tetragonal LaRuSi3 (space group I4mm) / r2SCAN meta-GGA / shear modulus G 66 GPa / Young's modulus E 167 GPa
triclinic Hg3WO6 (space group P-1) / r2SCAN+rVV10 / volume 15.0 Å^3/atom
cubic Cu3GeH (space group Pm-3m) / r2SCAN+rVV10 / net magnetization 0.00 Bohr magnetons per atom
defect chalcopyrite cadmium gallium selenide (space group I-4) / PBEsol, with HSE06's band energies / p-type weighted mobility μp(md*/m0)^(3/2) 26 cm²/(V s) / basal-plane hole mobility (tetragonal, trigonal or hexagonal crystal) 52 cm²/(V s)